DFT results

Task: estimate the r²SCAN+rVV10 with HSE06 band edges result for lanthanum monosulfide (100) [Fm-3m]/boron subarsenide (10-11) [R-3m] (remark: this method failed a lab check: a barrier's change between two metals on one substrate).
Answer: electron barrier 1.54 eV and hole barrier 1.85 eV

Task: estimate the r²SCAN+rVV10 with HSE06 band edges result for dinickel silicide (100) [Pnma]/calcium fluoride (111) [Fm-3m] (remark: this method failed a lab check: a barrier's change between two metals on one substrate).
Answer: electron barrier 3.09 eV and hole barrier 6.40 eV

Task: estimate the r²SCAN+rVV10 with HSE06 band edges result for yttrium disilicide (10-10) [P6/mmm]/AlGaAs2(100) [P-4m2] [zincblende (110)], lattice match 3 (remark: this method failed a lab check: a barrier's change between two metals on one substrate).
Answer: electron barrier 1.23 eV and hole barrier 0.515 eV

Q: What does r²SCAN+rVV10 with HSE06 band edges give for P4/mbm Hf3Si2(100) on P-3m1 BaMg2Bi2(0001) (remark: this method failed a lab check: a barrier's change between two metals on one substrate)?
A: The electron barrier is 0.124 eV.

Task: estimate the r²SCAN+rVV10 with HSE06 band edges result for single-layer palladium diselenide in contact with titanium(10-10) (remark: the sheet didn't stay whole; this method failed a lab check: a barrier's change between two contacts, against spectra).
Answer: electron barrier 1.29 eV and hole barrier 0.951 eV

Task: estimate the r²SCAN+rVV10 with HSE06 band edges result for trinickel phosphide (110) [I-4]/Cu2HgGeS4(110) [I-42m] (remark: this method failed a lab check: a barrier's change between two metals on one substrate).
Answer: electron barrier 0.576 eV and hole barrier 0.507 eV

Task: estimate the r²SCAN with HSE06 band edges result for Mo3Si on Ge(001).
Answer: electron barrier 0.464 eV and hole barrier 0.188 eV

Task: estimate the r²SCAN+rVV10 with HSE06 band edges result for PaAs(100) [Fm-3m]/barium molybdate (001) [I41/a] (remark: this method failed a lab check: a barrier's change between two metals on one substrate).
Answer: electron barrier 0.726 eV and hole barrier 4.80 eV

Task: estimate the r²SCAN+rVV10 with HSE06 band edges result for sodium(110) [Im-3m]/zinc orthostannate (010) [Imma] [spinel (110)] (remark: this method failed a lab check: a barrier's change between two metals on one substrate).
Answer: electron barrier 0.105 eV and hole barrier 2.71 eV

Task: estimate the r²SCAN+rVV10 with HSE06 band edges result for a cobalt(0001)/hafnium oxide (001) (baddeleyite structure) stack.
Answer: electron barrier 1.85 eV

Task: estimate the r²SCAN+rVV10 with HSE06 band edges result for BaNb4O6(100) [P4/mmm]/silver copper sulfide (010) [Cmcm] (remark: this method failed a lab check: a barrier's change between two metals on one substrate).
Answer: electron barrier 0.403 eV and hole barrier 0.725 eV

Q: What does r²SCAN+rVV10 with HSE06 band edges give for Fm-3m Au(100) on P42/mnm CoF2(110) (remark: this method failed a lab check: a barrier's change between two metals on one substrate)?
A: The electron barrier is 2.70 eV and the hole barrier is 2.26 eV.

Q: What does r²SCAN+rVV10 with HSE06 band edges give for terbium arsenide (100) [Fm-3m]/InGaO3(11-20) [P63/mmc] (remark: this method failed a lab check: a barrier's change between two metals on one substrate; 4f levels left out)?
A: The electron barrier is 0.0738 eV and the hole barrier is 3.22 eV.

Task: estimate the r²SCAN+rVV10 with HSE06 band edges result for niobium nitride (100) [Fm-3m]/aluminum nitride (10-10) [P63mc] (remark: this method failed a lab check: a barrier's change between two metals on one substrate).
Answer: electron barrier 2.62 eV and hole barrier 3.02 eV

Q: What does r²SCAN+rVV10 with HSE06 band edges give for P-6m2 TaN(10-10) on I-42m Cu2HgSiTe4(001) (remark: this method failed a lab check: a barrier's change between two metals on one substrate)?
A: The electron barrier is 0.624 eV and the hole barrier is 0.0695 eV.

Task: estimate the r²SCAN+rVV10 with HSE06 band edges result for pentamolybdenum trisilicide (110) [I4/mcm]/tellurium(10-10) [P3121] (remark: this method failed a lab check: a barrier's change between two metals on one substrate).
Answer: electron barrier 0.273 eV and hole barrier 0.139 eV